{"formula": "the reaction HCOOH* + Cl* → HCOO* + HCl* on Rh(211) precovered with 5.6 Cl per nm²", "case": "1.07 nm² cell", "xc": "harmonic transition-state theory on r²SCAN+rVV10//rev-vdW-DF2", "remark": "the same calculation in rev-vdW-DF2 missed its lab check on clean surfaces' barriers; the saddle has no imaginary mode on a rigid slab; the slab's lower magnetic state isn't used", "lg(k_f/s⁻¹) at 200 °C, site-normalised, unit coverages": 6.3, "lg(k_f/s⁻¹) at 300 °C, site-normalised, unit coverages": 7.2, "lg(k_f/s⁻¹) at 400 °C, site-normalised, unit coverages": 7.9, "log10(k_rev/s⁻¹) at 300 °C, per site at unit coverages": 9.8}
{"formula": "the reaction (CH3)3CNH2* → CH3C(CH2)(CH3)NH2* + H* on Ru(0001) precovered with 1.3 hfac per nm²", "case": "1.59 nm² cell, hfac: hexafluoroacetylacetonate", "xc": "harmonic transition-state theory on r²SCAN+rVV10//rev-vdW-DF2", "remark": "the same calculation in rev-vdW-DF2 missed its lab check on clean surfaces' barriers; may be too fast, as any rise to the separated fragments isn't counted", "200 °C forward rate constant, log10(k/s⁻¹)": 8.6, "300 °C forward rate constant, log10(k/s⁻¹)": 9.3, "400 °C forward rate constant, log10(k/s⁻¹)": 9.8}